DFT results

According to HSE06+SOC, electrons in SrGeSe2 [Pmc21] has a maximum power factor divided by relaxation time at 600 K with a Seebeck coefficient magnitude of at least 100 μV/K of 7.7 ×10¹⁰ W/(m K² s) and a maximum power factor divided by relaxation time at 900 K with a Seebeck coefficient magnitude of at least 100 μV/K of 16 ×10¹⁰ W/(m K² s).

At the HSE06+SOC level, hole transport in Pt5InAs [P4/mmm, tetragonal] shows a peak τ-scaled power factor σS²/τ at 300 K of 0.13 ×10¹⁰ W/(m K² s), a peak τ-scaled power factor σS²/τ at 600 K of 0.49 ×10¹⁰ W/(m K² s) and a peak τ-scaled power factor σS²/τ at 900 K of 0.79 ×10¹⁰ W/(m K² s).

According to HSE06+SOC, hole transport in Cd4OF6 [P4_2/nmc, tetragonal] (remark: The holes are so heavy that they may hop rather than move in bands, which the calculation assumes) has a peak τ-scaled power factor σS²/τ at 300 K of 14 ×10¹⁰ W/(m K² s), a peak τ-scaled power factor σS²/τ at 600 K of 14 ×10¹⁰ W/(m K² s) and a peak τ-scaled power factor σS²/τ at 900 K of 12 ×10¹⁰ W/(m K² s).

According to HSE06+SOC, CB electrons in Rb2Ba3Cu2Sb2S10 [C2/m, monoclinic] has a peak τ-scaled power factor σS²/τ at 300 K of 9.9 ×10¹⁰ W/(m K² s), a peak τ-scaled power factor σS²/τ at 600 K of 19 ×10¹⁰ W/(m K² s) and a peak τ-scaled power factor σS²/τ at 900 K of 22 ×10¹⁰ W/(m K² s).

At the r²SCAN+SOC level, holes in PbS [Pm-3m] (remark: The undoped crystal's own electrons and holes change the coefficient by 10 μV/K or more up to 10²¹ per cm³ at 300 K, up to 10²¹ at 600 K and up to 10²¹ at 900 K, and the second set's often at heavier doping and lower temperature too. Those values hang on the overlap, and on giving electrons and holes the same relaxation time. r2SCAN can close a real gap. HSE06 gives these bands no gap) shows a peak τ-scaled power factor σS²/τ at 300 K of 36 ×10¹⁰ W/(m K² s), a peak τ-scaled power factor σS²/τ at 600 K of 100 ×10¹⁰ W/(m K² s) and a peak τ-scaled power factor σS²/τ at 900 K of 150 ×10¹⁰ W/(m K² s).

At the r²SCAN+SOC level, CB electrons in Ba2CaIn2As4 [C2/m, monoclinic] (remark: The undoped crystal's own electrons and holes change the coefficient by 10 μV/K or more up to 10¹⁸ per cm³ at 600 K and up to 10¹⁹ at 900 K, and the second set's often at heavier doping and lower temperature too. Those values hang on the gap, and on giving electrons and holes the same relaxation time. r2SCAN usually makes a gap too narrow. HSE06 gives these bands a gap of 0.76 eV) shows a maximum power factor divided by relaxation time at 300 K with a Seebeck coefficient magnitude of at least 100 μV/K of 4.3 ×10¹⁰ W/(m K² s).

At the r²SCAN+SOC level, CB electrons in GaAlP2 [P-4m2, tetragonal] shows a maximum power factor divided by relaxation time at 600 K with a Seebeck coefficient magnitude of at least 100 μV/K of 42 ×10¹⁰ W/(m K² s).

According to HSE06+SOC, hole transport in Ba2LaTaO6 [R-3, rhombohedral] has a peak τ-scaled power factor σS²/τ at 300 K of 30 ×10¹⁰ W/(m K² s), a peak τ-scaled power factor σS²/τ at 600 K of 43 ×10¹⁰ W/(m K² s) and a peak τ-scaled power factor σS²/τ at 900 K of 49 ×10¹⁰ W/(m K² s).